Calculated properties

Within DFT (r2SCAN), glassy silicon boron oxide (Si0.77B0.23O1.885) (remark: a learned potential made the glass) is found to have a low-frequency dielectric constant of 3.698.
glassy S-Ge (27 at.% Ge, balance S) was studied in r2SCAN+rVV10 (remark: a learned potential made the glass), where its ⟨Z*⟩ of Ge equals 2.42 e and its ⟨Z*⟩ of S equals -0.90 e.